Simulation summary

r2SCAN run on CaPdF₄ (space group I4/mcm) finished: electron effective mass in the ab plane = 3.6 m0, conduction-band effective mass along c = 1.1 m0
r2SCAN+rVV10 run on RbSeBr₃ (space group P1) finished: electron effective mass me* (4° off the b-axis) = 0.36 m0, me* (16° from [001]) = 2.5 m0, effective electron mass at 6° to the a* axis = 9.8 m0
r2SCAN run on SrNpZrO6 (space group P-31c) finished: electron effective mass in the ab plane = 20 m0
r2SCAN run on Pb3Zr2TiO9 (space group Cm) finished: electron effective mass along a = 0.82 m0, effective electron mass in the b direction = 1.8 m0, conduction-band effective mass along c = 20 m0
r2SCAN run on YCmV2O8 (space group I-4m2) finished: electron effective mass in the ab plane = 1.3 m0, conduction-band effective mass along c = 0.95 m0
r2SCAN+U run on NiTaO(PO₄)₂ (space group Pnma) finished: effective electron mass in the b direction = 6.8 m0
r2SCAN+rVV10 run on Tl₃Pb₂TaS₆ (space group C2/m) finished: electron mass 4° off the a-axis = 1.0 m0, effective electron mass in the b direction = 1.1 m0, effective electron mass at 4° to the ab-plane normal = 2.2 m0
r2SCAN run on RbCa(CO₃)F (space group P6̄m2) finished: electron effective mass in the ab plane = 0.59 m0, conduction-band effective mass along c = 0.55 m0
r2SCAN+rVV10 run on C₈H₁₄CdCl₂N₆O₂ (space group P1̄) finished: electron effective mass me* (9° off the b-axis) = 2.2 m0, effective electron mass at 10° to the a* axis = 5.2 m0
r2SCAN run on Cu₂MnGeSe₄ (space group Pmn2₁) finished: conduction-band effective mass along c = 0.18 m0, electron effective mass along a = 0.21 m0, effective electron mass in the b direction = 0.25 m0
r2SCAN run on BaAuNpO₆ (space group C2) finished: electron effective mass along a = 17 m0, effective electron mass in the b direction = 34 m0
r2SCAN run on KNa₄CuO₂S (space group P4/mmm) finished: electron effective mass in the ab plane = 1.2 m0, conduction-band effective mass along c = 0.51 m0
r2SCAN+rVV10 run on K2Bi8Se13 (space group C2/m) finished: effective electron mass in the b direction = 0.11 m0, effective electron mass at 2° to the a* axis = 0.20 m0, me* (2° from [001]) = 1.4 m0
r2SCAN+rVV10 run on HfP₂S₆ (space group Fdd2) finished: conduction-band effective mass along c = 0.96 m0, electron effective mass along a = 1.8 m0, effective electron mass in the b direction = 10 m0
r2SCAN+rVV10 run on Cs₂AgCl₇ (space group I4/mmm) finished: electron effective mass in the ab plane = 0.35 m0
r2SCAN+U run on TlNiAlF₆ (space group P312) finished: electron effective mass in the ab plane = 7.4 m0, conduction-band effective mass along c = 6.5 m0